First-principles data

ThTaO₆B (space group Cmcm, no. 63) was studied in r²SCAN, where its total magnetic moment per atom equals 0.00 μB per atom.